Simulation summary

1. CoCl2 (10-14), top Co atom (originally bonded to 5 Cl) carrying 1 CH3CN, simulation cell with a 1.49 nm² cross-section parallel to the surface: r²SCAN+rVV10 Co Bader charge 1.27 e, sum of the Bader charges of the ligands 0.06 e, Co atom outward displacement 0.35 Å, shortest bond length between the Co atom and the surface 2.36 Å, remaining back-bond count of the Co atom to the surface 5